Simulation summary

GGA-PBEsol gives FeIr5 (space group Cmmm) (+1.2% uniaxial deformation along [100]) a D(E) averaged from about 0.4 eV below to about 0.4 eV above EF of 1.077 states/eV per atom, a maximum phonon frequency at Γ (simulation cell) of 220.4 cm⁻¹, a largest local magnetic moment (spin contribution) of 2.132 μ_B, a strain energy per atom of 2.384 meV/atom and a uniaxial stress (tension positive) of 4.750 GPa. r²SCAN predicts that MgCdCu4O6 (space group Pmm2) (remark: doubtful: a missing or small moment may come from starting with too little spin, or none) has a D(E) averaged from about 0.4 eV below to about 0.4 eV above EF of 0.317 states/eV per atom. r²SCAN gives Ga2Al2N3As (space group Pm) a D(E) averaged from about 0.4 eV below to about 0.4 eV above EF of 0.021 states/eV per atom. DFT-LDA gives beta-Nb2C a D(E) averaged from about 0.4 eV below to about 0.4 eV above EF of 0.503 states/eV per atom. GGA-PBEsol predicts that Sc3Hf (space group Immm) has a D(E) averaged from about 0.4 eV below to about 0.4 eV above EF of 1.484 states/eV per atom and a maximum phonon frequency at Γ (simulation cell) of 209.0 cm⁻¹. r²SCAN predicts that Nb6Al2InC3 (space group Cm) has a D(E) averaged from about 0.4 eV below to about 0.4 eV above EF of 0.352 states/eV per atom, a maximum phonon frequency at Γ (simulation cell) of 640.8 cm⁻¹ and an enthalpy of mixing ΔH_mix from the R3m end members Nb2InC and Nb2AlC of 10.71 meV/atom. HSE predicts that Au5Sn (space group P-1) has a D(E) averaged from about 0.4 eV below to about 0.4 eV above EF of 0.268 states/eV per atom. r²SCAN predicts that YMg5Pd3Zn3 (space group Imm2) has a D(E) averaged from about 0.4 eV below to about 0.4 eV above EF of 0.370 states/eV per atom.